Nb$_2$RhTe$_4$ (space group C2/m) by r²SCAN → worst-axis ρ$_{0λ}$ 34.4 ×10⁻¹⁶ Ω m²
YMgAl (space group P6$_3$/mmc) by r²SCAN → worst-axis ρ$_{0λ}$ 37.1 ×10⁻¹⁶ Ω m²
TaNi$_9$Ge$_2$ (space group P4/mmm) by r²SCAN → worst-axis ρ$_{0λ}$ 70.5 ×10⁻¹⁶ Ω m²
Rh$_2$VIn (space group I4/mmm) by r²SCAN → worst-axis ρ$_{0λ}$ 24.8 ×10⁻¹⁶ Ω m²
La3Al9Ge2 (space group Immm) by r²SCAN → worst-axis ρ$_{0λ}$ 24.5 ×10⁻¹⁶ Ω m²
Zr$_3$Ru (space group P4/mmm) by r²SCAN → worst-axis ρ$_{0λ}$ 15.6 ×10⁻¹⁶ Ω m²
Pd4SnSb (space group C2/m) by r²SCAN → worst-axis ρ$_{0λ}$ 15.0 ×10⁻¹⁶ Ω m²
Y6P3SeS2 (space group C2/m) by r²SCAN → worst-axis ρ$_{0λ}$ 21.7 ×10⁻¹⁶ Ω m²